Relaxed structures from a DFT study of the reaction Si-CH3 + HBr → Si-Br + CH4 of one molecule with one Si-CH3 bond in porous organosilicate glass (SiCOH) with two methyl groups to three Si (modelled as Si27C18O45H54)

They can include metastable forms, forms that only their symmetry keeps from distorting, and reference structures, such as a clean host or a free molecule. Many lattices were held, and may come from another functional. Learned potentials proposed many of the starting structures, and made any amorphous part.

A cell of the film with the gas or its products, at a minimum along the reaction's path (1 Br, 18 C, 55 H, 45 O and 27 Si atoms), relaxed in r2SCAN+rVV10:
146
Lattice="13.2797 -0.2623 0.3669 -0.2554 13.3476 0.0317 0.3638 0.0324 12.6453" pbc="T T T"
Si 6.618 3.301 0.274
O 10.1 1.579 0.402
O 3.323 0.467 0.497
O 8.207 3.396 0.537
O 4.155 6.53 0.577
O 4.998 9.006 0.581
Si 3.679 8.069 0.663
O 6.686 10.993 0.66
Si 11.948 4.686 0.965
Si 7.426 12.367 1.035
Si 12.071 12.374 0.985
O 11.637 8.38 1.144
Si 9.499 2.779 1.289
H 1.365 2.561 1.378
O 6.594 0.099 1.525
O 10.611 3.919 1.478
O 5.904 2.633 1.564
H 12.517 1.355 1.652
H 2.934 3.283 1.736
H 0.593 5.984 1.702
O 11.99 10.938 1.724
Si 3.019 0.871 2.038
O 0.531 9.388 2.029
C 2.217 2.521 2.062
O 2.9 8.269 2.051
C 12.354 0.402 2.165
Si 12.238 9.428 2.213
O 8.518 12.086 2.197
Si 5.943 1.271 2.432
C 12.956 5.223 2.405
H 11.389 0.465 2.679
O 9.09 2.205 2.739
O 1.882 13.071 2.803
H 13.142 0.256 2.906
O 4.44 0.893 2.852
Si 1.845 9.12 2.942
H 13.247 4.371 3.028
H 12.39 5.927 3.024
H 1.872 2.788 3.066
O 2.545 10.546 3.303
O 11.475 9.198 3.622
O 6.799 1.47 3.787
Si 8.493 11.97 3.825
H 6.807 10.202 4.023
H 6.05 11.793 3.995
Si 2.033 11.938 3.966
Si 8.4 1.617 4.085
H 1.002 7.201 4.217
O 9.757 11.093 4.31
O 8.982 0.125 4.393
C 6.904 11.23 4.388
C 1.427 8.178 4.466
O 0.533 11.678 4.537
H 11.593 -0.012 4.831
H 8.894 8.116 4.875
Si 10.637 9.835 4.853
H 4.208 12.485 4.981
H 2.318 8.015 5.08
H 0.693 8.727 5.067
H 8.26 3.706 5.341
C 3.169 12.461 5.316
C 8.698 2.719 5.514
H 6.826 11.218 5.479
H 3.174 0.116 5.644
C 9.579 8.543 5.614
H 12.902 0.769 5.727
H 9.77 2.848 5.687
C 12.152 -0.029 5.768
H 10.194 7.73 6.012
O 11.649 10.451 5.973
Si 12.709 11.684 6.062
H 3.09 11.767 6.16
H 8.255 2.3 6.423
H 8.988 8.955 6.439
H 11.465 0.209 6.583
H 9.486 11.957 6.641
O 0.156 11.895 7.152
H 1.811 1.365 7.359
H 11.695 2.858 7.806
H 10.205 1.905 7.9
Br 8.837 11.885 7.91
H 3 3.859 8.004
H 2.921 0.205 8.119
C 1.958 0.713 8.227
H 6.216 0.745 8.289
Si 0.309 12.872 8.445
H 6.876 2.374 8.52
C 10.952 2.442 8.493
H 4.446 4.756 8.475
H 0.319 4.736 8.608
C 3.425 4.506 8.78
H 2.845 5.433 8.799
O 12.443 0.068 8.943
H 1.138 8.965 8.871
C 6.73 1.4 8.999
H 10.441 3.27 8.995
H 2.018 1.34 9.122
H 2.366 7.71 9.128
H 2.825 9.419 9.126
H 7.718 0.976 9.204
C 2.045 8.712 9.431
Si 11.693 1.28 9.711
O 0.538 11.927 9.747
H 0.547 5.878 9.949
H 6.257 5.95 9.891
C 13.29 4.716 9.997
H 12.224 4.963 9.981
H 4.998 7.174 10.137
H 11.374 7.654 10.141
H 5.327 9.8 10.175
O 4.355 2.326 10.313
H 6.342 11.249 10.296
Si 3.414 3.642 10.412
O 10.482 0.658 10.604
Si 5.786 1.594 10.559
C 5.791 6.607 10.634
H 7.047 9.651 10.575
O 12.775 1.998 10.695
C 6.152 10.261 10.728
O 1.91 3.181 10.81
Si 0.33 3.577 10.79
H 11.535 9.269 10.852
H 6.556 7.314 10.97
O 2.756 12.457 11.037
C 11.246 8.232 11.061
O 5.444 0.135 11.2
Si 1.745 8.817 11.246
Si 1.255 11.863 11.19
H 10.182 8.231 11.32
O 6.693 2.456 11.597
O 3.995 4.594 11.594
O 0.565 7.799 11.707
O 1.285 10.319 11.66
O 3.108 8.437 12.03
Si 5.157 5.628 12.062
Si 3.962 12.822 12.056
Si 10.297 0.273 12.158
O 0.478 12.716 12.313
Si 12.249 7.544 12.438
O 8.557 12.999 12.388
Si 5.755 10.443 12.517
O 11.146 12.538 12.639
O 13.165 3.698 12.67
O 6.396 4.817 12.726
O 11.835 5.997 12.721
O 4.497 11.458 12.737

A cell of the film with the gas or its products, at a minimum along the reaction's path (1 Br, 18 C, 55 H, 45 O and 27 Si atoms), relaxed in r2SCAN+rVV10:
146
Lattice="13.2797 -0.2623 0.3669 -0.2554 13.3476 0.0317 0.3638 0.0324 12.6453" pbc="T T T"
Si 6.619 3.29 0.196
O 10.135 1.62 0.295
O 8.212 3.407 0.434
O 3.333 0.49 0.492
O 4.144 6.524 0.564
O 4.971 9.009 0.578
O 6.676 10.98 0.585
Si 3.662 8.061 0.672
Si 11.929 4.745 0.921
Si 7.401 12.338 1.034
O 11.613 8.441 1.085
Si 12.088 12.382 1.051
Si 9.504 2.802 1.196
H 1.355 2.564 1.356
O 10.599 3.951 1.412
O 6.55 0.052 1.518
O 5.934 2.605 1.491
H 12.506 1.378 1.662
H 0.545 6.066 1.683
H 2.906 3.302 1.759
O 12.046 10.956 1.806
Si 3.018 0.888 2.034
O 0.514 9.314 2.022
C 2.192 2.526 2.059
O 2.902 8.246 2.074
C 12.358 0.436 2.2
Si 12.232 9.412 2.215
O 8.456 12.024 2.215
Si 5.946 1.268 2.399
C 12.913 5.288 2.375
O 9.087 2.198 2.628
H 11.394 0.498 2.716
O 4.439 0.941 2.847
O 1.895 13.074 2.791
H 13.15 0.322 2.944
Si 1.828 9.094 2.949
H 13.213 4.435 2.992
H 12.333 5.979 2.997
H 1.819 2.776 3.057
O 2.497 10.538 3.289
O 11.45 9.138 3.605
O 6.826 1.483 3.737
Si 8.537 11.98 3.846
Si 8.432 1.639 4.005
Si 2.025 11.942 3.958
H 6.115 11.812 4.159
O 9.038 0.165 4.323
H 1.022 7.178 4.253
H 6.872 10.223 4.278
O 9.829 11.115 4.26
C 1.409 8.175 4.486
C 6.987 11.278 4.55
O 0.532 11.731 4.555
H 11.629 -0.016 4.824
Si 10.641 9.83 4.834
H 8.837 8.17 4.853
H 4.232 12.423 4.931
H 2.29 8.057 5.125
H 0.643 8.714 5.053
H 8.37 3.775 5.197
C 3.2 12.439 5.284
C 8.755 2.773 5.406
H 3.248 0.105 5.607
H 9.829 2.852 5.597
C 9.526 8.584 5.595
H 6.968 11.359 5.642
C 12.067 -0.081 5.82
O 11.69 10.384 5.947
H 12.754 0.763 5.95
H 10.109 7.756 6.01
Si 12.687 11.663 6.077
H 3.113 11.755 6.136
H 8.275 2.404 6.317
H 8.936 9.018 6.408
H 11.259 0.021 6.549
O 0.133 11.862 7.173
H 1.916 1.272 7.312
H 11.523 2.93 7.888
H 10.122 1.852 7.956
H 2.972 3.883 7.98
H 2.965 0.095 8.127
C 2.023 0.644 8.203
H 6.061 0.783 8.203
Si 0.323 12.868 8.434
H 6.926 2.306 8.478
H 4.418 4.776 8.455
Br 9.161 11.525 8.476
C 10.833 2.42 8.566
H 0.3 4.706 8.557
C 3.398 4.522 8.761
H 2.818 5.448 8.79
O 12.497 0.143 8.889
C 6.664 1.341 8.926
H 1.176 9.03 8.863
H 7.591 0.782 9.095
H 2.094 1.295 9.079
H 10.265 3.178 9.116
H 2.384 7.758 9.126
H 2.864 9.461 9.153
C 2.07 8.761 9.436
H 9.595 12.463 9.485
Si 11.696 1.274 9.714
H 6.171 5.97 9.837
O 0.488 11.966 9.777
C 13.268 4.707 9.94
H 12.201 4.95 9.917
H 0.521 5.878 9.874
H 4.931 7.2 10.143
H 11.367 7.708 10.082
H 5.205 9.765 10.174
H 6.246 11.201 10.229
O 4.338 2.335 10.278
Si 3.389 3.645 10.386
Si 5.762 1.583 10.506
H 6.937 9.605 10.509
O 10.537 0.495 10.588
C 5.732 6.616 10.606
O 12.721 2.019 10.728
C 6.055 10.225 10.687
O 1.882 3.172 10.77
Si 0.312 3.598 10.767
H 11.534 9.321 10.794
H 6.511 7.309 10.935
C 11.235 8.287 11.002
O 2.729 12.48 11.041
O 5.421 0.137 11.174
Si 1.732 8.841 11.245
Si 1.23 11.887 11.208
H 10.17 8.295 11.251
O 6.7 2.448 11.514
O 3.953 4.592 11.578
O 0.538 7.823 11.662
O 1.268 10.341 11.67
Si 5.125 5.624 12.035
Si 3.948 12.833 12.049
O 3.072 8.437 12.056
Si 10.317 0.241 12.181
O 0.469 12.737 12.346
Si 12.221 7.592 12.387
O 8.565 13.013 12.421
Si 5.718 10.434 12.484
O 13.176 3.772 12.639
O 6.373 4.798 12.666
O 11.798 6.048 12.676
O 4.477 11.466 12.727
O 11.136 12.515 12.734

A cell of the film with the gas or its products, at a minimum along the reaction's path (1 Br, 18 C, 55 H, 45 O and 27 Si atoms), relaxed in r2SCAN+rVV10:
146
Lattice="13.2797 -0.2623 0.3669 -0.2554 13.3476 0.0317 0.3638 0.0324 12.6453" pbc="T T T"
O 6.01 4.91 0.205
O 4.106 11.579 0.225
Si 6.619 3.439 0.396
O 10.113 1.743 0.534
O 3.331 0.638 0.642
O 8.211 3.558 0.637
O 4.154 6.678 0.727
H 8.535 6.658 0.723
O 4.971 9.159 0.714
Si 3.661 8.212 0.811
O 6.669 11.14 0.751
Si 11.941 4.856 1.09
Si 7.384 12.507 1.177
Si 12.053 12.514 1.162
H 7.262 7.783 1.288
O 11.627 8.535 1.265
Si 9.497 2.949 1.406
H 1.323 2.692 1.503
O 10.606 4.088 1.608
C 8.165 7.239 1.57
O 6.548 0.217 1.688
O 5.929 2.767 1.695
H 12.497 1.496 1.823
H 0.575 6.18 1.824
H 2.87 3.443 1.897
H 8.935 7.942 1.895
O 11.986 11.079 1.901
Si 3 1.031 2.182
C 2.162 2.663 2.202
O 2.891 8.414 2.203
O 0.516 9.508 2.175
C 12.337 0.544 2.34
O 8.47 12.198 2.347
H 7.925 6.55 2.383
Si 12.226 9.557 2.359
C 12.943 5.412 2.528
Si 5.926 1.416 2.58
H 11.373 0.611 2.856
O 9.069 2.381 2.854
O 1.878 13.21 2.93
O 4.414 1.091 3.006
H 13.126 0.402 3.081
H 12.368 6.114 3.142
Si 1.829 9.255 3.096
H 1.793 2.913 3.202
H 13.24 4.566 3.155
O 2.504 10.688 3.466
O 11.457 9.298 3.759
O 6.796 1.621 3.928
Si 8.584 12.148 3.956
Si 2.015 12.096 4.114
Si 8.394 1.791 4.202
H 0.996 7.329 4.373
O 9.834 11.267 4.396
O 9.011 0.303 4.493
C 1.412 8.311 4.619
O 0.514 11.876 4.698
Br 6.73 11.247 4.757
H 11.646 0.153 4.975
H 8.789 8.372 4.991
Si 10.639 9.971 4.988
H 4.205 12.637 5.078
H 2.304 8.157 5.236
H 0.673 8.855 5.216
C 3.174 12.625 5.439
H 8.27 3.874 5.462
C 8.7 2.883 5.638
C 9.507 8.736 5.732
H 3.194 0.286 5.759
H 9.772 3.002 5.817
C 12.053 0.067 5.982
H 12.731 0.912 6.149
H 10.076 7.879 6.104
O 11.668 10.54 6.112
Si 12.681 11.812 6.229
H 3.108 11.942 6.292
H 8.245 2.468 6.542
H 8.947 9.165 6.568
H 11.226 0.155 6.692
O 0.129 12.01 7.321
H 1.843 1.464 7.5
H 11.659 3.027 7.987
H 10.175 2.067 8.075
H 2.996 4.011 8.14
H 2.919 0.279 8.265
C 1.971 0.814 8.372
H 6.127 0.971 8.379
H 4.433 4.92 8.614
Si 0.296 13.004 8.598
H 6.957 2.505 8.693
C 10.925 2.594 8.673
H 0.304 4.868 8.738
C 3.413 4.661 8.917
H 2.826 5.584 8.934
H 1.144 9.176 9.009
O 12.442 0.226 9.079
C 6.707 1.529 9.12
H 10.416 3.412 9.194
H 7.644 0.993 9.308
H 2.049 1.443 9.264
H 2.358 7.906 9.251
H 2.833 9.61 9.282
C 2.045 8.905 9.57
Si 11.687 1.422 9.867
O 0.501 12.077 9.916
H 6.246 6.104 10.036
C 13.276 4.853 10.126
H 12.209 5.098 10.11
H 0.531 6.019 10.072
H 4.995 7.336 10.289
H 11.316 7.816 10.271
H 5.251 9.943 10.306
H 6.301 11.369 10.403
O 4.356 2.49 10.452
Si 3.404 3.799 10.549
Si 5.777 1.737 10.689
H 6.97 9.758 10.689
O 10.489 0.767 10.758
C 5.783 6.759 10.782
C 6.091 10.39 10.845
O 12.764 2.14 10.855
O 1.901 3.324 10.942
Si 0.323 3.724 10.929
H 11.501 9.431 10.979
H 6.551 7.457 11.128
C 11.207 8.397 11.192
O 2.724 12.633 11.191
O 5.424 0.281 11.327
Si 1.732 8.977 11.385
Si 1.232 12.02 11.354
H 10.149 8.403 11.472
O 6.701 2.582 11.724
O 3.966 4.757 11.733
O 0.537 7.963 11.811
O 1.285 10.478 11.825
Si 5.142 5.776 12.203
O 3.079 8.563 12.18
Si 3.944 12.982 12.197
Si 10.29 0.42 12.319
O 0.452 12.866 12.48
Si 12.224 7.703 12.555
Si 5.72 10.59 12.638
O 8.54 13.178 12.564
O 13.165 3.864 12.807
O 11.819 6.154 12.832
O 11.116 12.674 12.831

A cell of the film after the reaction, with the volatile product taken out (1 Br, 17 C, 51 H, 45 O and 27 Si atoms), relaxed in r2SCAN+rVV10:
141
Lattice="13.2797 -0.2623 0.3669 -0.2554 13.3476 0.0317 0.3638 0.0324 12.6453" pbc="T T T"
O 6.023 4.93 0.194
O 4.101 11.571 0.244
Si 6.617 3.452 0.398
O 10.107 1.741 0.534
O 8.21 3.561 0.638
O 3.335 0.638 0.651
O 4.136 6.667 0.725
O 4.979 9.151 0.742
Si 3.665 8.208 0.824
O 6.66 11.15 0.787
Si 11.952 4.848 1.075
Si 12.046 12.509 1.148
Si 7.37 12.527 1.191
O 11.62 8.525 1.258
Si 9.498 2.952 1.402
H 1.319 2.693 1.497
O 10.614 4.086 1.595
O 6.531 0.244 1.681
O 5.923 2.796 1.704
H 12.499 1.489 1.814
H 0.592 6.161 1.808
H 2.862 3.448 1.898
O 11.981 11.072 1.882
Si 2.999 1.038 2.188
C 2.156 2.667 2.201
O 2.883 8.404 2.211
O 0.505 9.501 2.172
C 12.335 0.537 2.329
Si 12.217 9.552 2.35
O 8.451 12.24 2.369
C 12.957 5.398 2.513
Si 5.92 1.44 2.585
H 11.372 0.606 2.845
O 9.078 2.393 2.854
O 1.882 13.213 2.933
O 4.411 1.113 3.017
H 13.126 0.391 3.068
H 13.251 4.549 3.139
H 12.388 6.102 3.129
Si 1.817 9.251 3.096
H 1.781 2.917 3.199
O 2.494 10.685 3.46
O 11.442 9.308 3.751
O 6.803 1.635 3.927
Si 8.581 12.186 3.976
Si 2.006 12.092 4.111
Si 8.398 1.819 4.207
H 0.983 7.329 4.375
O 9.826 11.285 4.392
O 9.027 0.338 4.517
C 1.392 8.313 4.62
O 0.499 11.874 4.681
Br 6.729 11.313 4.814
H 11.657 0.177 4.97
H 8.783 8.372 4.99
Si 10.626 9.984 4.979
H 4.181 12.664 5.09
H 2.278 8.167 5.247
H 0.644 8.858 5.206
H 8.283 3.925 5.428
C 3.151 12.613 5.449
C 8.698 2.933 5.627
C 9.493 8.754 5.729
H 3.141 0.257 5.796
H 9.77 3.042 5.814
C 12.057 0.078 5.979
H 10.065 7.907 6.122
O 11.653 10.554 6.103
H 12.736 0.92 6.16
Si 12.676 11.817 6.219
H 3.104 11.906 6.285
H 8.229 2.541 6.534
H 8.925 9.194 6.553
H 11.225 0.162 6.682
O 0.131 12.01 7.307
H 1.787 1.489 7.491
H 10.198 2.039 8.041
H 11.673 3.014 7.985
H 2.982 4.029 8.146
H 2.9 0.331 8.246
C 1.938 0.839 8.36
H 6.22 0.883 8.416
H 4.431 4.917 8.619
Si 0.291 12.998 8.589
H 7.012 2.444 8.703
C 10.929 2.573 8.656
H 0.328 4.852 8.726
C 3.413 4.663 8.928
H 2.834 5.59 8.965
H 1.165 9.148 9.014
O 12.422 0.193 9.088
C 6.762 1.479 9.157
H 10.401 3.384 9.166
H 2.004 1.468 9.253
H 2.378 7.881 9.275
H 2.854 9.585 9.287
H 7.702 0.966 9.394
C 2.064 8.884 9.581
Si 11.68 1.406 9.863
O 0.523 12.067 9.9
H 6.174 6.118 10.003
C 13.299 4.837 10.114
H 12.233 5.088 10.096
H 0.558 5.999 10.063
H 11.403 7.823 10.243
H 4.922 7.338 10.304
H 5.263 9.941 10.333
O 4.372 2.472 10.421
H 6.309 11.37 10.434
Si 3.413 3.775 10.547
Si 5.789 1.721 10.695
H 6.982 9.761 10.72
O 10.474 0.771 10.757
O 12.765 2.126 10.841
C 5.728 6.762 10.769
O 1.909 3.296 10.937
Si 0.333 3.705 10.918
C 6.101 10.39 10.875
H 11.537 9.432 10.973
H 6.5 7.464 11.098
C 11.254 8.391 11.166
O 2.729 12.627 11.201
O 5.427 0.272 11.345
Si 1.236 12.015 11.346
H 10.187 8.376 11.409
Si 1.745 8.974 11.393
O 6.688 2.588 11.735
O 3.977 4.716 11.746
O 0.56 7.952 11.828
O 1.281 10.473 11.82
Si 5.13 5.768 12.201
O 3.095 8.582 12.191
Si 3.945 12.975 12.212
Si 10.278 0.419 12.319
O 0.442 12.864 12.461
Si 12.243 7.697 12.55
O 8.528 13.179 12.569
Si 5.721 10.586 12.667
O 13.17 3.851 12.792
O 11.831 6.148 12.82
O 11.105 12.671 12.823

A cell of the film after the reaction, with the volatile product taken out (1 Br, 17 C, 51 H, 45 O and 27 Si atoms), relaxed in r2SCAN+rVV10:
141
Lattice="13.2797 -0.2623 0.3669 -0.2554 13.3476 0.0317 0.3638 0.0324 12.6453" pbc="T T T"
O 4.184 11.526 0.168
Si 6.699 3.393 0.33
O 10.186 1.679 0.449
O 3.414 0.593 0.562
O 8.292 3.502 0.572
O 4.231 6.62 0.64
Si 3.742 8.155 0.737
O 5.05 9.106 0.669
O 6.742 11.096 0.711
Si 12.035 4.774 1.015
Si 12.123 12.443 1.064
Si 7.457 12.472 1.107
O 11.694 8.454 1.185
Si 9.579 2.882 1.33
H 1.395 2.634 1.432
O 10.697 4.012 1.535
O 6.622 0.194 1.597
O 6.003 2.741 1.637
H 12.574 1.42 1.736
H 0.674 6.091 1.746
H 2.936 3.392 1.833
O 12.05 11.003 1.794
Si 3.08 0.978 2.103
C 2.234 2.605 2.132
O 2.953 8.339 2.122
O 0.583 9.442 2.088
C 12.41 0.467 2.249
Si 12.292 9.487 2.27
O 8.542 12.188 2.282
Si 6.002 1.38 2.508
C 13.04 5.327 2.452
H 0.055 4.743 2.714
H 11.447 0.535 2.766
O 9.155 2.309 2.776
O 1.963 13.15 2.843
O 4.492 1.045 2.932
H 13.201 0.318 2.987
Si 1.895 9.19 3.01
H 1.862 2.846 3.133
H 12.469 6.033 3.065
O 2.575 10.623 3.371
O 11.527 9.245 3.676
O 6.878 1.57 3.855
Si 8.661 12.114 3.89
Si 2.093 12.031 4.023
Si 8.475 1.745 4.133
H 1.071 7.268 4.298
O 9.91 11.22 4.309
O 9.092 0.261 4.449
C 1.476 8.255 4.538
O 0.589 11.816 4.603
Br 6.809 11.214 4.697
H 11.739 0.117 4.89
H 8.866 8.317 4.923
Si 10.713 9.924 4.903
H 4.278 12.585 4.987
H 0.727 8.798 5.125
H 2.364 8.116 5.162
H 8.358 3.848 5.364
C 3.25 12.549 5.353
C 8.782 2.857 5.552
H 3.254 0.199 5.696
H 9.856 2.973 5.729
C 9.58 8.696 5.659
C 12.144 0.02 5.898
O 11.742 10.496 6.024
H 12.823 0.863 6.074
H 10.151 7.848 6.05
Si 12.764 11.76 6.139
H 3.199 11.847 6.192
H 8.327 2.456 6.463
H 9.017 9.138 6.485
H 11.314 0.105 6.605
O 0.217 11.953 7.227
H 1.896 1.421 7.415
H 11.766 2.962 7.907
H 10.286 1.997 7.967
H 3.06 3.965 8.069
H 2.993 0.248 8.171
C 2.037 0.769 8.284
H 6.28 0.885 8.323
H 4.511 4.855 8.536
Si 0.379 12.941 8.51
H 7.065 2.444 8.636
C 11.022 2.525 8.579
H 0.4 4.8 8.668
C 3.492 4.604 8.847
H 2.914 5.532 8.878
H 1.219 9.096 8.938
O 12.515 0.145 9.005
C 6.829 1.466 9.07
H 10.5 3.34 9.092
H 2.11 1.396 9.178
H 2.432 7.825 9.18
H 2.91 9.529 9.198
H 7.775 0.956 9.282
C 2.122 8.827 9.495
Si 11.768 1.352 9.783
O 0.602 12.008 9.821
H 12.302 5.025 10.039
H 0.622 5.944 10.008
H 6.318 6.028 9.95
C 13.369 4.78 10.056
H 5.063 7.259 10.188
H 11.469 7.735 10.175
H 5.34 9.875 10.264
O 4.45 2.424 10.358
H 6.383 11.308 10.353
Si 3.492 3.728 10.473
Si 5.868 1.674 10.62
H 7.061 9.703 10.649
O 10.558 0.714 10.671
C 5.854 6.691 10.688
O 12.851 2.065 10.77
C 6.178 10.331 10.801
O 1.991 3.246 10.866
Si 0.412 3.645 10.853
H 11.59 9.347 10.902
H 6.62 7.396 11.023
C 11.318 8.303 11.098
O 2.808 12.568 11.119
O 5.506 0.218 11.254
H 10.252 8.278 11.345
Si 1.819 8.912 11.31
Si 1.316 11.954 11.267
O 6.772 2.525 11.669
O 4.058 4.679 11.661
O 1.361 10.412 11.74
O 0.636 7.891 11.755
Si 5.223 5.717 12.12
O 3.175 8.52 12.099
Si 4.026 12.925 12.127
Si 10.36 0.359 12.231
O 0.522 12.8 12.384
Si 12.319 7.623 12.48
O 8.61 13.117 12.479
Si 5.8 10.536 12.591
O 13.252 3.776 12.732
O 11.186 12.609 12.733
O 6.469 4.903 12.769
O 11.918 6.072 12.757

A cell of the film after the gas was taken out (18 C, 54 H, 45 O and 27 Si atoms), relaxed in r2SCAN+rVV10:
144
Lattice="13.2797 -0.2623 0.3669 -0.2554 13.3476 0.0317 0.3638 0.0324 12.6453" pbc="T T T"
Si 6.633 3.306 0.26
O 10.107 1.581 0.383
O 3.354 0.496 0.487
O 8.225 3.415 0.503
O 4.171 6.533 0.576
O 4.987 9.02 0.626
Si 3.679 8.066 0.681
O 6.682 11.005 0.692
Si 11.966 4.677 0.945
Si 7.412 12.39 1.049
Si 12.056 12.351 0.987
O 11.63 8.347 1.135
Si 9.507 2.787 1.265
H 1.325 2.525 1.362
O 6.563 0.117 1.515
O 10.629 3.915 1.464
O 5.932 2.663 1.571
H 12.491 1.325 1.679
H 2.868 3.291 1.747
H 0.611 5.982 1.677
O 11.982 10.906 1.706
Si 3.02 0.879 2.029
O 0.518 9.36 2.026
C 2.17 2.504 2.057
O 2.886 8.244 2.065
C 12.334 0.366 2.183
Si 12.225 9.398 2.206
O 8.5 12.14 2.217
Si 5.941 1.296 2.433
C 12.972 5.228 2.382
H 11.369 0.417 2.698
O 9.08 2.222 2.711
O 1.907 13.049 2.772
H 13.125 0.216 2.921
O 4.433 0.944 2.856
H 13.257 4.382 3.015
H 12.406 5.941 2.991
Si 1.825 9.096 2.95
H 1.804 2.75 3.059
O 2.514 10.525 3.318
O 11.462 9.168 3.613
O 6.807 1.473 3.786
Si 8.544 12.016 3.845
Si 2.025 11.936 3.958
Si 8.409 1.65 4.072
H 6.875 10.234 4.102
H 6.115 11.825 4.106
H 0.981 7.179 4.231
O 9.834 11.143 4.248
O 9.018 0.177 4.405
C 1.398 8.161 4.475
C 6.983 11.261 4.465
O 0.52 11.729 4.534
H 11.667 0.028 4.828
H 8.816 8.217 4.843
Si 10.639 9.857 4.832
H 4.21 12.471 4.953
H 2.284 8.008 5.099
H 0.655 8.71 5.064
H 8.272 3.778 5.259
C 3.174 12.455 5.298
C 8.696 2.792 5.474
H 3.19 0.113 5.624
C 9.513 8.617 5.586
H 6.942 11.246 5.559
H 9.767 2.915 5.661
C 12.081 -0.064 5.833
H 12.763 0.779 6.001
H 10.087 7.778 5.993
O 11.672 10.412 5.962
Si 12.696 11.674 6.073
H 3.097 11.765 6.144
H 8.231 2.412 6.388
H 8.932 9.054 6.403
H 11.257 0.025 6.545
O 0.158 11.866 7.158
H 1.823 1.334 7.354
H 11.717 2.854 7.819
H 10.226 1.907 7.883
H 2.999 3.871 7.996
H 2.924 0.169 8.115
C 1.966 0.684 8.225
H 6.2 0.847 8.233
Si 0.312 12.848 8.446
C 10.967 2.431 8.494
H 4.447 4.766 8.464
H 7.02 2.379 8.587
H 0.327 4.716 8.597
C 3.427 4.514 8.772
H 2.847 5.441 8.798
O 12.444 0.044 8.943
H 1.15 8.986 8.881
C 6.761 1.396 8.996
H 10.454 3.256 8.999
H 2.033 1.313 9.118
H 2.375 7.726 9.127
H 2.838 9.433 9.138
H 7.696 0.861 9.197
C 2.057 8.726 9.438
Si 11.701 1.261 9.709
O 0.539 11.912 9.755
H 0.557 5.856 9.939
H 6.249 5.959 9.878
C 13.299 4.694 9.987
H 12.233 4.942 9.973
H 4.988 7.183 10.125
H 11.422 7.669 10.113
H 5.336 9.772 10.217
O 4.384 2.342 10.295
H 6.367 11.214 10.321
Si 3.424 3.645 10.401
Si 5.801 1.588 10.55
O 10.484 0.636 10.596
C 5.782 6.615 10.62
H 7.053 9.613 10.631
O 12.785 1.976 10.692
O 1.923 3.161 10.793
Si 0.343 3.556 10.78
C 6.162 10.235 10.766
H 11.529 9.271 10.865
H 6.545 7.322 10.958
C 11.262 8.223 11.043
O 2.748 12.463 11.05
O 5.439 0.126 11.168
Si 1.252 11.859 11.201
H 10.194 8.188 11.283
Si 1.755 8.818 11.254
O 6.706 2.428 11.605
O 3.986 4.602 11.588
O 0.576 7.795 11.703
O 1.291 10.317 11.677
Si 5.155 5.633 12.049
O 3.117 8.437 12.041
Si 3.967 12.829 12.052
Si 10.291 0.266 12.154
O 0.464 12.711 12.317
Si 12.258 7.528 12.423
O 8.545 13.009 12.394
Si 5.754 10.447 12.549
O 11.13 12.524 12.643
O 13.184 3.681 12.66
O 6.402 4.813 12.687
O 11.851 5.977 12.687
O 4.498 11.469 12.742
